{"compound": "Y2Rh3ZnGa4", "space_group": "No. 115", "method": "DFT (r2SCAN)", "perceptual lightness L*": 78, "a* value": 6, "color parameter b*": 0.00, "CIELAB chroma C*": 6}
{"compound": "Zr3Rh2Sn3", "space_group": "No. 189", "method": "DFT (r2SCAN)", "perceptual lightness L*": 77, "a* value": 0.00, "color parameter b*": -1, "CIELAB chroma C*": 1}
{"compound": "BaCaMg2", "space_group": "No. 123", "method": "DFT (r2SCAN)", "perceptual lightness L*": 80, "a* value": -3, "color parameter b*": -3, "CIELAB chroma C*": 4}
{"compound": "MgAu2Ga3", "space_group": "No. 71", "method": "DFT (r2SCAN)", "perceptual lightness L*": 86, "a* value": 0.00, "color parameter b*": 0.00, "CIELAB chroma C*": 1}
{"compound": "BaSr3In4", "space_group": "No. 123", "method": "DFT (r2SCAN)", "perceptual lightness L*": 81, "a* value": 1, "color parameter b*": -5, "CIELAB chroma C*": 5}
{"compound": "LaPd4In6", "space_group": "No. 187", "method": "DFT (r2SCAN)", "perceptual lightness L*": 82, "a* value": 2, "color parameter b*": 7, "CIELAB chroma C*": 7}
{"compound": "Nb4Re", "space_group": "No. 166", "method": "DFT (r2SCAN)", "perceptual lightness L*": 81, "a* value": 2, "color parameter b*": -1, "CIELAB chroma C*": 2}
{"compound": "La6AuZn5", "space_group": "No. 71", "method": "DFT (r2SCAN)", "perceptual lightness L*": 83, "a* value": -5, "color parameter b*": 1, "CIELAB chroma C*": 5}
{"compound": "Pd6Cu5Ge", "space_group": "No. 71", "method": "DFT (r2SCAN)", "perceptual lightness L*": 82, "a* value": 1, "color parameter b*": 8, "CIELAB chroma C*": 8}
{"compound": "Sr2Ir2InSn3", "space_group": "No. 8", "method": "DFT (r2SCAN)", "perceptual lightness L*": 72, "a* value": 3, "color parameter b*": 1, "CIELAB chroma C*": 3}
{"compound": "Ti5BBi3", "space_group": "P63/mcm", "method": "DFT (r2SCAN)", "perceptual lightness L*": 76, "a* value": 2, "color parameter b*": 2, "CIELAB chroma C*": 2}
{"compound": "Y3PdIn2Al3", "space_group": "No. 189", "method": "DFT (r2SCAN)", "perceptual lightness L*": 77, "a* value": -2, "color parameter b*": 2, "CIELAB chroma C*": 3}
{"compound": "Pd3CrS4", "space_group": "No. 215", "method": "DFT (r2SCAN)", "perceptual lightness L*": 66, "a* value": 0.00, "color parameter b*": -5, "CIELAB chroma C*": 5}
{"compound": "ScGa3", "space_group": "No. 166", "method": "DFT (r2SCAN)", "perceptual lightness L*": 86, "a* value": -1, "color parameter b*": 1, "CIELAB chroma C*": 1}
{"compound": "zirconium(IV) telluride (ZrTe2)", "space_group": "No. 166", "method": "r2SCAN+rVV10", "perceptual lightness L*": 62, "a* value": 18, "color parameter b*": 12, "CIELAB chroma C*": 22}
{"compound": "ZrPdZn", "space_group": "No. 71", "method": "DFT (r2SCAN)", "perceptual lightness L*": 81, "a* value": 1, "color parameter b*": 2, "CIELAB chroma C*": 2}
{"compound": "SrAg4Bi2", "space_group": "No. 166", "method": "DFT (r2SCAN)", "perceptual lightness L*": 77, "a* value": -1, "color parameter b*": 6, "CIELAB chroma C*": 6}
{"compound": "Ag7ZnGa2Sn2", "space_group": "Cmmm", "method": "DFT (r2SCAN)", "perceptual lightness L*": 89, "a* value": 0.00, "color parameter b*": 0.00, "CIELAB chroma C*": 1}
{"compound": "BaInAs", "space_group": "No. 62", "method": "r2SCAN+rVV10", "perceptual lightness L*": 71, "a* value": -1, "color parameter b*": -1, "CIELAB chroma C*": 1}
{"compound": "Zn3Al12Ge", "space_group": "No. 123", "method": "DFT (r2SCAN)", "perceptual lightness L*": 95, "a* value": -1, "color parameter b*": -1, "CIELAB chroma C*": 1}
{"compound": "ScPdIn2", "space_group": "No. 139", "method": "DFT (r2SCAN)", "perceptual lightness L*": 81, "a* value": 1, "color parameter b*": 5, "CIELAB chroma C*": 5}
{"compound": "VNi3Zn2", "space_group": "No. 123", "method": "DFT (r2SCAN)", "perceptual lightness L*": 82, "a* value": 0.00, "color parameter b*": 5, "CIELAB chroma C*": 5}
{"compound": "NiPdSi2", "space_group": "Pmc21", "method": "DFT (r2SCAN)", "perceptual lightness L*": 76, "a* value": -1, "color parameter b*": -1, "CIELAB chroma C*": 1}
{"compound": "Ta6NiGa2", "space_group": "No. 189", "method": "DFT (r2SCAN)", "perceptual lightness L*": 78, "a* value": 0.00, "color parameter b*": 2, "CIELAB chroma C*": 2}